Calculated properties

Within r²SCAN, AgB3O5 (space group Pna21) (for T = 600 K) is found to have a force from third-order IFCs as % of that from second-order IFCs at classical thermal displacements of 15, a percentage share of four-phonon interactions in the scattering of heat-conducting phonons of 13 and a Wigner coherence term as a percentage of total κL of 50.
Ag3VTe4 (silver vanadium telluride) (space group P-43m) was studied in r2SCAN+rVV10, where its upper limit of the phonon spectrum equals 266 cm^-1, its highest zone-centre LO frequency equals 259 cm^-1, its mean vibrational frequency equals 124 cm^-1, its TD derived from the average phonon frequency equals 237 K, its maximum phonon gap width Δω_max equals 89 cm^-1 and its ZPE equals 23.0 meV atom⁻¹.
Cu3AsSe3S (space group Cm) (for T = 300 K) was studied in r²SCAN, where its force from third-order IFCs as % of that from second-order IFCs at classical thermal displacements equals 25, its percentage share of four-phonon interactions in the scattering of heat-conducting phonons equals 12 and its Wigner coherence term as a percentage of total κL equals 3.
MgZn2IrO6 (magnesium zinc iridium oxide) (space group R3) was studied in r2SCAN and HSE06, where its maximum polar LO phonon wavenumber equals 737 cm^-1.
scheelite-type BaWO4 (space group I41/a) was studied in r²SCAN, where its Δa/a (%) per 1% ΔV/V equals 0.28 and its percent change in lattice parameter c per 1% change in volume equals 0.45.
Within r²SCAN, Sr7H12Br2 (space group P-6) is found to have a ΔE_hull of 0.0 meV atom⁻¹, a cohesive energy of the solid of 3.00 eV/atom and a volumetric mass density of 3.73 g/cm^3.
Electrons as charge carriers in Sr2V2O7 (strontium vanadium oxide) (space group C2/m) was studied in r2SCAN + spin-orbit coupling, where its Seebeck coefficient at 900 K and a carrier concentration of 1e+18 cm⁻³ equals -840 μV K⁻¹, its Seebeck coefficient at 900 K and a carrier concentration of 1e+19 cm⁻³ equals -642 μV K⁻¹, its Seebeck coefficient at 900 K and a carrier concentration of 1e+20 cm⁻³ equals -443 μV K⁻¹ and its Seebeck coefficient at 900 K and a carrier concentration of 1e+21 cm⁻³ equals -244 μV K⁻¹.
MnPS3 (space group R-3) was studied in r2SCAN+rVV10, where its 1D u_rms(Mn) at 0 K equals 0.053 Å, its 1D u_rms(P) at 0 K equals 0.046 Å and its 1D u_rms(S) at 0 K equals 0.054 Å.
Cr(SO4)F (space group C2/c) was studied in r2SCAN+U, where its ΔE_hull equals 0.0 meV atom⁻¹ and its volumetric mass density equals 3.46 g/cm^3.
Within r²SCAN, CsLi2BS3 (space group Pnma) (for T = 300 K) is found to have a median MFP of heat-carrying phonons of 2.1 nm, a median heat-carrier speed of 1.4 km s⁻¹ and a median lifetime of heat-carrying phonons of 1.8 ps.
YMn3(BO3)4 (space group R3) was studied in HSE, where its high-frequency relative permittivity equals 3.99, its refractive index n equals 2.00, its refractive index anisotropy (Δn) equals 0.097, its normal-incidence reflectance below the band gap equals 0.111 and its αel equals 23.6 Å³ per formula unit.
Within r²SCAN, ZnAl4As4Se (space group R3m) is found to have a NLO coefficient d_powder of 23.2 pm/V, a largest nonlinear optical coefficient d with fundamental and second harmonic polarised in the same direction of 32.5 pm/V and a Miller δ of 0.071 pm/V.